{"compound": "beta-silicon nitride", "system": "interstitial Si, charge -1, spin 1/2, about Cs symmetry, nucleus: N with 3 Si at 1.73 to 1.75 Å, 2.96 Å from the atom with the most spin, mean of 2 alike", "method": "HSE", "principal component of A(¹⁴N) with the smallest absolute value [MHz]": 2.00, "¹⁴N principal hyperfine coupling constant (middle by magnitude) [MHz]": 2.04, "largest-magnitude principal component of the nitrogen-14 hyperfine interaction [MHz]": 5.43, "part of the ¹⁴N hyperfine constant a_iso due to core-electron spin polarization [MHz]": -0.97}